Simulation summary

iron(III) selenite [No. 176], (101̄1) surface plane, O termination above Se, from the bulk band edges by HSE06 => ionization energy 7.74 eV